Computed values

LuAc3Te6 [R-3c]
functional: r2SCAN+rVV10
volume: 35.2 Å³/atom

Sc3AuO [Pm-3m]
functional: DFT-PBE
volume: 16.8 Å³/atom

BaZnGeF6 [P21/m]
functional: r2SCAN+rVV10
volume: 14.6 Å³/atom

BaHgPb [P-3m1]
functional: DFT-r2SCAN
volume: 35.1 Å³/atom

Na2Ca3V2F12 [C2/m]
functional: r2SCAN+U
volume: 13.8 Å³/atom

ZrMnP [Pnma]
functional: DFT-r2SCAN
volume: 14.8 Å³/atom

K2ThO3 [Immm]
functional: DFT-PBE
volume: 18.4 Å³/atom

SrIr2SnSi [P4/nmm]
functional: DFT-r2SCAN
volume: 19.5 Å³/atom